Calculated properties

[HSE06 on r2SCAN+rVV10 geometries] free-standing α-PbO2-type (Pbcn) SnO2(001) slab with 3 cation layers, Miller indices referred to a 4.7 × 5.7 × 5.2 Å cell, clean surface (remark: not checked against measurements; the k-mesh can miss a band edge): ionisation energy (mean of both faces) = 8.32 eV, electron affinity (mean of both faces) = 6.14 eV, calculated band gap (counting any surface states) = 2.18 eV
[one-shot HSE06 on r2SCAN+rVV10 orbitals and geometries] freestanding rutile-type TiO2 (P42/mnm) nanosheet with (001) faces and a thickness of 10 cation layers, 2×2 slab model with a 84 Å² cross section, 8 HF added to each of its two faces (remark: not checked against measurements; sensitive to the arrangement of H; the k-mesh can miss a band edge): ionisation energy (face with the higher vacuum level) = 8.44 eV, ionisation energy (face with the lower vacuum level) = 8.42 eV
[r2SCAN+rVV10] a free-standing (100) film of 6 cation layers cut from polar orthorhombic (Pca21) HfO2, polar axis c, 1×2 cell, bare, doped with 1 N for O and 1 F for O per 51 Å² cell, dopants in the outermost cation layer (remark: not checked against measurements; the k-mesh can miss a band edge): ionisation energy (face near the dopants) = 7.16 eV, ionisation energy (far face) = 7.64 eV, electron affinity (face near the dopants) = 3.12 eV, electron affinity (far face) = 3.61 eV, calculated band gap (counting any surface states) = 4.03 eV
[one-shot HSE06 on r2SCAN+rVV10 orbitals and geometries] polar o-phase (Pca21) ZrO2 (111) film with 6 layers of metal ions and vacuum on both sides, polar axis c, with 1 × (OH⁻ added on the positive face and H⁺ added on the negative face), doped with 1 Al for Zr and 1 interstitial H per 46 Å² cell, dopants in the outermost cation layer at the polarization's negative face (remark: not checked against measurements; includes a lasting rearrangement of the host; sensitive to the arrangement of H; the k-mesh can miss a band edge): ionisation energy (polarization's positive face) = 7.29 eV, ionisation energy (polarization's negative face) = 7.56 eV, electron affinity (polarization's positive face) = 2.09 eV, electron affinity (polarization's negative face) = 2.37 eV, calculated band gap (counting any surface states) = 5.19 eV
[one-shot HSE06 on r2SCAN+rVV10 orbitals and geometries] m-Hf0.5Zr0.5O2 (001) slab in vacuum (P21/c, 6 cation layers), alternating Hf and Zr planes, 4 H2O adsorbed per 27 Å² cell on each surface (remark: this method missed its lab check; some molecules are loosely bound and turn easily; sensitive to the arrangement of H; the k-mesh can miss a band edge): ionisation energy (from the bulk band edge, face with the lower vacuum level) = 7.42 eV
[one-shot HSE06 on r2SCAN+rVV10 orbitals and geometries] polar o-phase (Pca21) HfO2 (100) film with 6 layers of metal ions and vacuum on both sides, P ∥ c, bare 1×2 slab cell, 2 Lu-for-Hf substitution(s) and 1 O vacancy per 51 Å², dopants mid-film (remark: not checked against measurements; the doped film is only metastable; the k-mesh can miss a band edge; 4f levels left out): ionisation energy (face with the higher vacuum level) = 8.45 eV, ionisation energy (face with the lower vacuum level) = 8.08 eV, electron affinity (face with the higher vacuum level) = 3.32 eV, electron affinity (face with the lower vacuum level) = 2.95 eV, calculated band gap (counting any surface states) = 5.12 eV
[r2SCAN+rVV10] a free-standing (10-10) film of 6 cation layers cut from wurtzite (P63mc) ZnO, 2×1 cell, bare, doped with 2 N for O and 1 O vacancy per 34 Å² cell, dopants in the outermost cation layer (remark: not checked against measurements; the k-mesh can miss a band edge): ionisation energy (face near the dopants) = 5.09 eV, ionisation energy (far face) = 5.65 eV, electron affinity (face near the dopants) = 4.31 eV, electron affinity (far face) = 4.88 eV, calculated band gap (counting any surface states) = 0.78 eV
[one-shot HSE06 on r2SCAN+rVV10 orbitals and geometries] free-standing (100) film of body-centred-tetragonal GaN, space group P42/mnm, 6 cation layers thick, indexed with a = 5.5 Å, b = 5.5 Å, c = 3.2 Å, (2×1) slab, each surface with 4 adsorbed H2O per 35 Å² (remark: this method missed its lab check; sensitive to the arrangement of H; the k-mesh can miss a band edge): ionisation energy (from the bulk band edge, mean of both faces) = 4.96 eV
[one-shot HSE06 on r2SCAN+rVV10 orbitals and geometries] m-Hf0.5Zr0.5O2 (-111) slab in vacuum (P21/c, 6 cation layers), alternating Hf and Zr planes, bare slab, 2 Sm replacing Hf plus 1 O vacancy per 44 Å² in-plane cell, dopants in the topmost cation layer (remark: not checked against measurements; the k-mesh can miss a band edge; 4f levels left out): ionisation energy (face near the dopants) = 6.32 eV, ionisation energy (far face) = 7.59 eV, electron affinity (face near the dopants) = 1.43 eV, electron affinity (far face) = 2.69 eV, calculated band gap (counting any surface states) = 4.89 eV
[r2SCAN+rVV10] a free-standing (111) film of 5 cation layers cut from cubic (Fm-3m) ZrO2, with 2 H2O taken up on each face per 45 Å² cell (remark: not checked against measurements; the film left that phase as it relaxed, and what it became depends on the search; sensitive to the arrangement of H; the k-mesh can miss a band edge): ionisation energy (mean of both faces) = 6.90 eV, electron affinity (mean of both faces) = 2.20 eV
[r2SCAN+rVV10] free-standing Hf0.5Zr0.5O2 slab (parent phase: tetragonal P42/nmc, orientation: (101), cation layers: 6), hkl referred to a 3.6×3.6×5.2 Å cell, Hf/Zr alternating planes, clean surfaces, 1 Be substituting Hf and 1 O vacancy per 45 Å², dopants in cation layer 2 (remark: not checked against measurements; the doped film is only metastable; the k-mesh can miss a band edge): ionisation energy (face near the dopants) = 6.26 eV, ionisation energy (far face) = 7.15 eV, electron affinity (face near the dopants) = 1.92 eV, electron affinity (far face) = 2.81 eV, calculated band gap (counting any surface states) = 4.34 eV
[r2SCAN+rVV10] unsupported (0001) film of hexagonal (P-3m1) La2O3, 4 cation layers thick, clean surfaces, biaxial strain ε = -2%, indices of the 3.9 × 3.9 × 6.1 Å bulk cell (remark: the same calculation in HSE06 missed its lab check; the k-mesh can miss a band edge): ionisation energy (from the bulk band edge, mean of both faces) = 5.96 eV
[r2SCAN+rVV10] m-Hf0.5Zr0.5O2 (001) slab in vacuum (P21/c, 6 cation layers), Hf and Zr in alternate planes, 2×1 cell, bare, doped with 1 La for Hf and 1 interstitial H per 53 Å² cell, dopants in the middle layers (remark: not checked against measurements; the k-mesh can miss a band edge): ionisation energy (face with the higher vacuum level before doping) = 7.60 eV, ionisation energy (face with the lower vacuum level before doping) = 7.35 eV, electron affinity (face with the higher vacuum level before doping) = 3.73 eV, electron affinity (face with the lower vacuum level before doping) = 3.48 eV, calculated band gap (counting any surface states) = 3.87 eV
[one-shot HSE06 on r2SCAN+rVV10 orbitals and geometries] m-Hf0.5Zr0.5O2 (001) slab in vacuum (P21/c, 6 cation layers), layer-ordered Hf/Zr, (2×1) surface cell, no adsorbates, 2 Lu on Hf sites with 1 O vacancy per 53 Å² cell, dopants one cation layer below the surface on the face with the lower pre-doping vacuum level (remark: not checked against measurements; the k-mesh can miss a band edge; 4f levels left out): ionisation energy (face with the higher vacuum level before doping) = 8.89 eV, ionisation energy (face with the lower vacuum level before doping) = 9.02 eV, electron affinity (face with the higher vacuum level before doping) = 3.75 eV, electron affinity (face with the lower vacuum level before doping) = 3.88 eV, calculated band gap (counting any surface states) = 5.14 eV
[one-shot HSE06 on r2SCAN+rVV10 orbitals and geometries] m-Hf0.5Zr0.5O2 (001) slab in vacuum (P21/c, 6 cation layers), layer-ordered Hf/Zr, (2×1) surface cell, no adsorbates, 2 Ga on Hf sites with 1 O vacancy per 53 Å² cell, dopants one cation layer below the surface on the face with the lower pre-doping vacuum level (remark: not checked against measurements; includes a lasting rearrangement of the host; the k-mesh can miss a band edge): ionisation energy (face with the higher vacuum level before doping) = 8.73 eV, ionisation energy (face with the lower vacuum level before doping) = 8.82 eV, electron affinity (face with the higher vacuum level before doping) = 3.60 eV, electron affinity (face with the lower vacuum level before doping) = 3.68 eV, calculated band gap (counting any surface states) = 5.14 eV
[one-shot HSE06 on r2SCAN+rVV10 orbitals and geometries] polar o-phase (Pca21) Hf0.5Zr0.5O2 (100) film with 6 layers of metal ions and vacuum on both sides, polar axis c, Hf and Zr in alternate planes, 1×2 cell, bare, doped with 1 Ta for Hf and 1 N for O per 51 Å² cell, dopants in the second cation layer at the face with the lower vacuum level before doping (remark: not checked against measurements; the doped film is only metastable; the k-mesh can miss a band edge): ionisation energy (face with the higher vacuum level before doping) = 8.36 eV, ionisation energy (face with the lower vacuum level before doping) = 8.09 eV, electron affinity (face with the higher vacuum level before doping) = 3.32 eV, electron affinity (face with the lower vacuum level before doping) = 3.05 eV, calculated band gap (counting any surface states) = 5.04 eV
[one-shot HSE06 on r2SCAN+rVV10 orbitals and geometries] a free-standing (-111) film of 6 cation layers cut from monoclinic (P21/c) Hf0.5Zr0.5O2, Hf and Zr in alternate planes, bare, doped with 1 Ce for Hf per 44 Å² cell, dopants in the second cation layer (remark: not checked against measurements; the k-mesh can miss a band edge): ionisation energy (face near the dopants) = 7.53 eV, ionisation energy (far face) = 7.59 eV, electron affinity (face near the dopants) = 2.95 eV, electron affinity (far face) = 3.01 eV, calculated band gap (counting any surface states) = 4.58 eV
[r2SCAN+rVV10] polar o-phase (Pca21) HfO2 (100) film with 6 layers of metal ions and vacuum on both sides, scandium substituted for hafnium in the outermost cation layer, 2 Sc and 1 oxygen vacancy per 51 Å² (1×2) cell, bare surfaces, polar axis along c (remark: not checked against measurements; the k-mesh can miss a band edge): ionisation energy (face near the dopants) = 7.25 eV, ionisation energy (far face) = 7.67 eV, electron affinity (face near the dopants) = 3.00 eV, electron affinity (far face) = 3.42 eV, calculated band gap (counting any surface states) = 4.25 eV
[one-shot HSE06 on r2SCAN+rVV10 orbitals and geometries] a free-standing (-111) film of 6 cation layers cut from monoclinic (P21/c) Hf0.5Zr0.5O2, Hf and Zr in alternate planes, bare, doped with 2 Sc for Hf and 1 O vacancy per 44 Å² cell, dopants in the outermost cation layer (remark: not checked against measurements; the k-mesh can miss a band edge): ionisation energy (face near the dopants) = 6.76 eV, ionisation energy (far face) = 7.59 eV, electron affinity (face near the dopants) = 1.61 eV, electron affinity (far face) = 2.45 eV, calculated band gap (counting any surface states) = 5.14 eV
[one-shot HSE06 on r2SCAN+rVV10 orbitals and geometries] free-standing wurtzite (P6_3mc) AlN(10-10) slab with 6 cation layers, unpassivated slab, 3×2 in-plane supercell, 1 Y in place of Al per 92 Å², dopants mid-slab (remark: not checked against measurements; the k-mesh can miss a band edge): ionisation energy (face with the higher vacuum level) = 6.46 eV, ionisation energy (face with the lower vacuum level) = 6.38 eV, electron affinity (face with the higher vacuum level) = 2.53 eV, electron affinity (face with the lower vacuum level) = 2.45 eV, calculated band gap (counting any surface states) = 3.93 eV
[r2SCAN+rVV10] polar o-phase (Pca21) Hf0.5Zr0.5O2 (111) film with 6 layers of metal ions and vacuum on both sides, polar axis c, Hf and Zr in alternate planes, with 1 × (OH⁻ added on the positive face and H⁺ added on the negative face), doped with 2 Gd for Hf and 1 O vacancy per 45 Å² cell, dopants in the outermost cation layer at the polarization's negative face (remark: not checked against measurements; includes a lasting rearrangement of the host; sensitive to the arrangement of H; the k-mesh can miss a band edge; 4f levels left out): ionisation energy (polarization's positive face) = 6.57 eV, ionisation energy (polarization's negative face) = 5.17 eV, electron affinity (polarization's positive face) = 2.61 eV, electron affinity (polarization's negative face) = 1.20 eV, calculated band gap (counting any surface states) = 3.97 eV
[one-shot HSE06 on r2SCAN+rVV10 orbitals and geometries] free-standing fluorite-type CeO2 (Fm-3m) nanosheet with (111) faces and 5 cation layers, each surface carrying 3 added HF per 51 Å² (remark: this method missed its lab check; sensitive to the arrangement of H; the k-mesh can miss a band edge): ionisation energy (from the bulk band edge, mean of both faces) = 8.50 eV
[r2SCAN+rVV10] m-Hf0.5Zr0.5O2 (001) slab in vacuum (P21/c, 6 cation layers), Hf and Zr alternating by plane, 2×1 in-plane cell, bare surfaces, substitutional Nd on Hf (2) and O vacancies (1) per 53 Å² cell, dopants in the middle of the film (remark: not checked against measurements; the k-mesh can miss a band edge; 4f levels left out): ionisation energy (face with the higher vacuum level before doping) = 7.56 eV, ionisation energy (face with the lower vacuum level before doping) = 7.35 eV, electron affinity (face with the higher vacuum level before doping) = 3.96 eV, electron affinity (face with the lower vacuum level before doping) = 3.75 eV, calculated band gap (counting any surface states) = 3.60 eV
[r2SCAN+rVV10] polar o-phase (Pca21) HfO2 (111) film with 6 layers of metal ions and vacuum on both sides, polar axis: c, cell: 1x2 (90 Å²), adsorbates per cell: 2 each of OH⁻ (positive face) and H⁺ (negative face), dopants per cell: 2 Y on Hf sites (middle layers), O vacancies per cell: 1 (remark: not checked against measurements; sensitive to the arrangement of H; the k-mesh can miss a band edge): ionisation energy (polarization's positive face) = 6.15 eV, ionisation energy (polarization's negative face) = 6.21 eV, electron affinity (polarization's positive face) = 1.83 eV, electron affinity (polarization's negative face) = 1.89 eV, calculated band gap (counting any surface states) = 4.32 eV
[one-shot HSE06 on r2SCAN+rVV10 orbitals and geometries] freestanding anatase-phase (I41/amd) TiO2 nanosheet with (101) faces and 6 cation layers, 2×1 in-plane supercell, bare slab, 2 Dy replacing Ti plus 1 O vacancy in a 39 Å² cell, dopants in the topmost cation layer (remark: not checked against measurements; the k-mesh can miss a band edge; 4f levels left out): ionisation energy (face near the dopants) = 7.16 eV, ionisation energy (far face) = 8.39 eV
[one-shot HSE06 on r2SCAN+rVV10 orbitals and geometries] m-ZrO2 (111) slab in vacuum (P21/c, 6 cation layers), bare, 1 La_Zr and 1 H_i per 49 Å² cell, dopant sites in the first subsurface cation layer (remark: not checked against measurements; the k-mesh can miss a band edge): ionisation energy (face near the dopants) = 7.40 eV, ionisation energy (far face) = 7.37 eV, electron affinity (face near the dopants) = 2.46 eV, electron affinity (far face) = 2.44 eV, calculated band gap (counting any surface states) = 4.94 eV
[one-shot HSE06 on r2SCAN+rVV10 orbitals and geometries] m-ZrO2 (-111) slab in vacuum (P21/c, 6 cation layers), Zr-site In doping in the second metal layer, 2 In and 1 vacant O site per 44 Å² of film, uncapped (remark: not checked against measurements; includes a move of the O vacancy to the surface; the k-mesh can miss a band edge): ionisation energy (face near the dopants) = 6.87 eV, ionisation energy (far face) = 7.59 eV, electron affinity (face near the dopants) = 2.39 eV, electron affinity (far face) = 3.10 eV, calculated band gap (counting any surface states) = 4.49 eV